When the (100) surface of Co2PtNi3Al6 (space group P2/m) (18.3 Å film) is calculated with PET-OMat-S (machine-learned potential), the surface energy is 1.7 J m⁻².
We ran r2SCAN+D3(BJ) on a (11-20) slab of LaAuSi (space group P-6m2) (10.8 Å film) (remark: doubtful: it includes the strain energy of another functional's geometry) and found that its surface energy is 1.5 J m⁻².
When a (11-20) slab of PbTe (space group P6$_{3}$/mmc) (9.0 Å film) is calculated with PET-OMat-S (machine-learned potential), the surface energy is 0.2 J m⁻².
We ran r2SCAN+rVV10 on a (110) slab of Ag$_{2}$Sn$_{3}$Se$_{8}$ (space group C2/m) (13.0 Å film) and found that its surface energy is 0.2 J m⁻².
We ran PET-OMAD-S (machine-learned potential) on the (110) surface of Ti8C2N3 (space group C2/m) (5.1 Å film) and found that its surface energy is 2.4 J m⁻².
We ran r2SCAN on a (100) slab of Ti$_{6}$C$_{2}$N (space group P4$_{2}$/mnm) (7.4 Å film) and found that its surface energy is 2.9 J m⁻².
We ran PBEsol on a (001) slab of Pt$_{2}$Cu (space group I4/mmm) (16.7 Å film) and found that its surface energy is 2.2 J m⁻².
When a (001) slab of La$_{2}$WN$_{4}$ (space group Fddd) (16.4 Å film) is calculated with r2SCAN, the surface energy is 1.0 J m⁻².
We ran r2SCAN on a (110) slab of MgLaSi$_{2}$ (space group I4$_{1}$/amd) (7.6 Å film) and found that its surface energy is 1.1 J m⁻².
We ran LDA on a (001) slab of Ca$_{3}$CrN$_{3}$ (space group Cmcm) (5.0 Å film) (remark: doubtful: it includes the strain energy of another functional's geometry) and found that its surface energy is 1.1 J m⁻².
When the (110) surface of MgPtCuIn (space group F-43m) (6.7 Å film) is calculated with LDA (remark: doubtful: it includes the strain energy of another functional's geometry), the surface energy is 1.4 J m⁻².
We ran r2SCAN on the (100) surface of MgAg8In2 (space group C2/m) (13.9 Å film) and found that its surface energy is 0.8 J m⁻².
We ran SevenNet-0 (machine-learned potential) on a (11-20) slab of Pb$_{2}$Cd$_{2}$SnSe$_{5}$ (space group R-3m) (8.4 Å film) and found that its surface energy is 0.2 J m⁻².
When a (100) slab of ZrTaAg (space group P4/nmm) (5.1 Å film) is calculated with r2SCAN, the surface energy is 1.9 J m⁻².
We ran PBEsol on a (110) slab of Zr$_{3}$CAs (space group Cmcm) (10.0 Å film) and found that its surface energy is 2.4 J m⁻².
When a (110) slab of PtPd$_{8}$As$_{2}$ (space group C2/m) (3.8 Å film) is calculated with HSE06 (remark: doubtful: it includes the strain energy of another functional's geometry), the surface energy is 1.2 J m⁻².